Li5NBr2 (Immm) by HISS => computed E_gap 3.90 eV
HfOZr₃ (Pm-3m) by DFT (LDA) => computed E_gap 0.00 eV
Fe2Co3Ni2, (100) film, about 8 Å thick (on the ordered crystal's own axes) by hybrid DFT (HSE06) => computed E_gap 0.00 eV
RbAg2Cl3, (010) film, about 8 Å thick (on the ordered crystal's own axes), with Au for the outermost Ag by hybrid DFT (HSE06) => computed E_gap 2.02 eV
Nb₂O₆Y (C2/m) by hybrid DFT (HSE06) => computed E_gap 0.00 eV
Ag₂BaCaZn₂ (P-3m1), (11-20) face, 9.3 Å film by GAM => computed E_gap 0.00 eV
Ca2AgGaN (P21/m), (001) surface, 22.1 Å film by HSE12s => computed E_gap 0.00 eV
V2FeNiSn2 (I-42d), (110) surface, 8.1 Å film by DFT (PBEsol) (remark: doubtful) => computed E_gap 0.00 eV
Ag₄Cu (P4/nmm), (001) face, 19.1 Å film by hybrid DFT (HSE06) => computed E_gap 0.00 eV
In₅P₄Sb (Imm2) by sX-LDA => computed E_gap 0.17 eV
SbGaS2Te (Cc), (010) surface, 13.9 Å film by DFT (PBEsol) => computed E_gap 1.00 eV
MoS₆SnW (Cm) by HSE06+D3 => computed E_gap 1.02 eV
PtS₆Te₂ (C2/m) by HSE06+D3 => computed E_gap 1.37 eV
OSc₂Zr (Cmmm), (100) face, 4.8 Å film by DFT (r2SCAN) => computed E_gap 0.00 eV
Co₈NiPtRh (Cm) by HISS => computed E_gap 0.00 eV
orthorhombic AgInSe₂ by HISS => computed E_gap 1.47 eV [measured: AgInSe2 (chalcopyrite, I-42d): band gap = 1.24 eV]
TaMnGe (P-62m) by HSE12s => computed E_gap 0.00 eV
hexagonal close-packed Al by HSE03 => computed E_gap 0.00 eV [measured: Al (Fm-3m): band gap = 0 eV (a metal, no gap)]
AgAuIn (P4/nmm), (100) face, 8.9 Å film by DFT (r2SCAN) => computed E_gap 0.00 eV
Co₃Fe₂Pt₄ (C2/m), (001) face, 15.0 Å film by DFT (LDA) => computed E_gap 0.00 eV
Bi3InSb2Te9 (Cm), sheet, 2 layers by HSEsol+SOC => computed E_gap 0.37 eV
As₂BaCuMg (I-4m2) by DFT (PBEsol) => computed E_gap 0.00 eV
BaO₂Zn (Pna2₁) by hybrid DFT (HSE06) => computed E_gap 3.82 eV
Ca₅O₆Zn (C2/m), (010) face, 10.0 Å film by hybrid DFT (HSE06) => computed E_gap 3.15 eV